Calculated properties

compound & symmetry & case & theory & minimum optical phonon frequency ω_min at the Γ point (imaginary modes negative) [cm^-1] \\
\hline
rhombohedral CsZn2BO3Cl2 & R32, rhombohedral & -1% biaxial strain in the (0001) plane & GGA-PBEsol & 34.27 \\